Computed values

We ran PBEsol on Sr2CaS3 (P-3m1, no. 164) and found that its mean atomic volume is 25.2 Å^3/atom. We ran PET-MAD-S 1.6 (machine-learned potential) on Sr3STe2 (I4/mmm, no. 139) and found that its enthalpy of formation is -2.17 eV atom⁻¹. We ran r²SCAN+D3(BJ)-ATM on Li3NbO4 (I4/mmm) (-0.75% biaxial strain in the (110) plane) and found that its energy relative to the unstrained structure is 0.806 meV atom⁻¹ and its mean in-plane stress (negative in compression) is -1.969 GPa. When AgMn2GaTe4 (I-42m) is calculated with r²SCAN (remark: not the ground state; without LO-TO splitting), the maximum zone-center phonon frequency (no LO-TO splitting) is 197 cm-1. When Ag2Au (I4/mmm, no. 139) (at the lattice parameters of Pd2Au) is calculated with r²SCAN, the DOS near E_F (about ±0.2 eV) is 0.257 states/eV per atom and the ⟨v_F⟩ is 12.52 10⁵ m/s. When MgLaNi2As2 (P-3m1, no. 164) is calculated with HSE06, the mean atomic volume is 17.2 Å^3/atom. When Ru2AuAl3 (P4/mmm, no. 123) is calculated with r²SCAN, the enthalpy of formation is -0.70 eV atom⁻¹. When NbWAsP (Imm2, no. 44) is calculated with PET-OMat-S (machine-learned potential), the lowest zone-center optical phonon frequency (negative if imaginary) is 143.0 cm-1. When GaAl7N4As4 (R3m, no. 160) (at the lattice parameters of GaAl7N4P4) is calculated with r²SCAN+D3(BJ)-ATM, the DOS near E_F (about ±0.4 eV) is 0.090 states/eV per atom. We ran HISS on Hf2Mn3Ga (R-3m, no. 166) and found that its DOS near E_F (about ±0.2 eV) is 0.450 states/eV per atom, its VRH shear modulus G is 79.59 GPa, its VRH Young's modulus is 205.1 GPa, its elastic stiffness coefficient c11 is 301.3 GPa, its elastic stiffness coefficient c12 is 177.5 GPa and its elastic stiffness coefficient c13 is 73.54 GPa. We ran r²SCAN on CaMgRh2N2 (P4/mmm, no. 123) and found that its DOS near E_F (about ±0.4 eV) is 0.470 states/eV per atom and its largest normal-mode wavenumber at the simulation cell's Brillouin-zone center is 810.8 cm-1. When HfSc3Ga4Sb4 (I4mm) is calculated with rSCAN, the DOS near E_F (about ±0.4 eV) is 0.405 states/eV per atom.